r2SCAN gives Ge3 Hf4 O16 Rb4 (10-11) (space group R3m) (remark: may be polar) a surface energy per unit area of 0.6 J/m^2. r²SCAN+rVV10 predicts that Be1 Cs2 Ge1 Te4 (10-1) (space group C2/c) has a surface energy per unit area of 0.3 J/m^2.